Calculated properties

r2SCAN+rVV10 predicts that rocksalt HoSb has a Ho 5d orbital occupancy per atom of 2.0, a Sb 5s orbital occupancy per atom of 1.5, a centroid of the occupied Sb 5s PDOS (E_F = 0) of -9.19 eV, a Sb 5p orbital occupancy per atom of 3.9 and a centroid of the occupied Sb 5p PDOS (E_F = 0) of -2.33 eV.

HSE06 hybrid DFT predicts that Ge3Sb4O12 (space group I-43d) has a computed min. direct gap of 4.83 eV, a computed electronic band gap E_g with SOC included of 4.77 eV and a computed lowest direct bandgap including spin-orbit interaction of 4.79 eV.

r2SCAN + SOC gives Cu2HgO4 (space group I41/a) a valence-band spin splitting Δ_v of 0.00 meV, a valence-band spin-splitting coefficient α of 0.00 eV Å, a conduction-band spin splitting of 0.00 meV and a conduction-band spin-splitting coefficient α of 0.00 eV Å.

r2SCAN meta-GGA gives Mg3ZrCu8 (space group P3m1) a cell volume per atom of 14.2 A^3/atom.

r2SCAN meta-GGA predicts that Y3RhPt2ZnIn2 (space group Amm2) has a Zn 3d orbital occupancy per atom of 9.9, a centroid of the occupied Zn 3d PDOS (E_F = 0) of -7.12 eV, an In 5s orbital occupancy per atom of 1.2, a centroid of the occupied In 5s PDOS (E_F = 0) of -6.02 eV, an In 5p orbital occupancy per atom of 2.2 and a centroid of the occupied In 5p PDOS (E_F = 0) of -2.77 eV.

r2SCAN+U shifted to the HSE06 gap gives AgCrF6 (space group P-1) a refractive index extrapolated to infinite wavelength of 1.92, a high-frequency dielectric constant of 3.68, a refractive index at a wavelength of 589 nm of 2.12, a long-wavelength refractive-index anisotropy of 0.201, a Δn at 589 nm of 0.283 and a direct-transition absorption onset at α = 1 × 10⁴ cm⁻¹ of 2.57 eV.

r2SCAN+rVV10 predicts that C16H16N2 (space group Cc) has a C 2p orbital occupancy per atom of 2.8, an occupied C 2p band center relative to the valence band maximum of -5.42 eV, a H 1s orbital occupancy per atom of 0.7, an occupied H 1s band center relative to the valence band maximum of -6.21 eV, a N 2p orbital occupancy per atom of 3.2 and an occupied N 2p band center relative to the valence band maximum of -5.19 eV.

r2SCAN meta-GGA predicts that ZrNbAg (space group P4/nmm) has a DOS at E_F of 0.83 per eV per atom.

r2SCAN meta-GGA predicts that Ba2In4Ga3Al (space group P-4m2) has an average QTAIM charge of Ba of 1.24 e, an average QTAIM charge of In of -0.36 e, an average QTAIM charge of Ga of -0.45 e and an average QTAIM charge of Al of 0.33 e.

r2SCAN+rVV10 gives Sr3Zn2As4 (space group C2/m) a smallest arsenic–arsenic separation d_min of 2.47 Å, a d_NN(Zn–As) of 2.56 Å and a d_NN(Sr–As) of 3.07 Å.

r2SCAN shifted to the HSE06 gap gives Tl2CdF4 (space group I4/mmm) a n_⊥c (λ = 589 nm) of 1.84 and a real part of the refractive index for E ∥ c at 589 nm of 1.87.

r2SCAN+rVV10 predicts that PSeS3 (space group P2_1/c) has an electron effective mass parallel to the layers of 0.56 m_0, a m*_DOS (electrons) of 1.4 m_0, a conduction band effective density of states N_c at 300 K of 4.1e+19 cm⁻³, a gap to the next-higher conduction band of 0.23 eV, a valence-band hole effective mass of 1.9 m_0 and an in-plane hole effective mass of 2.3 m_0.